First-principles data

Ti-Pd-Pt-Sn compound Ti4PdPt3Sn4 (P-43m), in the unit cell of Ti4PdPt3Ge4 by DFT-PBEsol -> lowest optical phonon at the zone centre (negative if imaginary) 95.49 cm⁻¹, birefringence (extraordinary less ordinary index) 0.000
scandium orthoniobate (Cmmm), ε_[100] = -0.75%, uniaxial by MACE-MPA-0 (machine-learned potential) -> lowest optical phonon at the zone centre (negative if imaginary) -151.0 cm⁻¹
magnesium diiodide, nanosheet by vdW-DF-C09 -> lowest optical phonon at the zone centre (negative if imaginary) 29.06 cm⁻¹
B2TaNbO8 (I-4m2) by DFT (LDA) -> lowest optical phonon at the zone centre (negative if imaginary) 143.6 cm⁻¹, mean electronic relative permittivity 5.502, long-wavelength refractive index (mean over directions) 2.346, birefringence (extraordinary less ordinary index) -0.024
Sn4Ge7Si (P3m1) by PET-OMAD-S (machine-learned potential) -> lowest optical phonon at the zone centre (negative if imaginary) 26.06 cm⁻¹
Au-La compound Au3La (P4/mmm) by DFT-PBEsol -> lowest optical phonon at the zone centre (negative if imaginary) 34.90 cm⁻¹
HfCoNiSi2 (hafnium cobalt nickel silicide) (I-4m2) by SevenNet-0 (machine-learned potential) -> lowest optical phonon at the zone centre (negative if imaginary) 100.1 cm⁻¹
Sr2NaSiI (P4mm), under uniaxial strain of +2% in the [001] direction, other dimensions fixed by PET-OMat-S (machine-learned potential) -> lowest optical phonon at the zone centre (negative if imaginary) 42.58 cm⁻¹
2H-tungsten(IV) selenide by GFN1-xTB (tight binding) -> lowest optical phonon at the zone centre (negative if imaginary) 23.64 cm⁻¹
Ti-Re-Ru compound Ti2ReRu (Fm-3m) by DFT-PBE -> lowest optical phonon at the zone centre (negative if imaginary) 173.1 cm⁻¹
InTe (C2/m), on the lattice of InSe by DFT (LDA) -> lowest optical phonon at the zone centre (negative if imaginary) 31.62 cm⁻¹
Pd-Mg compound Pd2Mg3 (P-3m1) by PET-MAD-S 1.6 (machine-learned potential) -> lowest optical phonon at the zone centre (negative if imaginary) 114.1 cm⁻¹